RPBE predicts that B diffusion along the Σ13 (431)[-111] symmetric tilt grain boundary in bcc Mo (remark: the same calculation in r2SCAN missed its lab check) has an E_seg relative to the most stable bulk Mo site (negative = bound) of -2.35 eV. r2SCAN+rVV10 gives bilayer CdCl₂ in antiparallel alignment as it slides from the AbC AcB to the AbC BaC configuration (sites lettered from the bottom, anions in capitals) a lattice constant (fixed at the monolayer value) of 3.812 Å.